compound & case & functional & remark & result \\
\hline
α-aluminum oxide & pair made of Ca at the Al position and N at the O position (Ca$_{\mathrm{Al}}$–N$_{\mathrm{O}}$), defect charge +1, electron spin 1/2, point symmetry ~C1 & HSE06 & this charge is never the stable one & total aluminum spin population 0.03 electrons; total calcium spin population 0.00 electrons; total nitrogen spin population 0.59 electrons; total oxygen spin population 0.38 electrons \\
wurtzite aluminum nitride & pair made of Ga at the Al position and a missing N atom (Ga$_{\mathrm{Al}}$–V$_{\mathrm{N}}$), q = -2, S = 1/2, approximate Cs symmetry & r2SCAN on HSE06 geometries & - & total aluminum spin population 0.66 electrons; total gallium spin population 0.05 electrons; total nitrogen spin population 0.29 electrons \\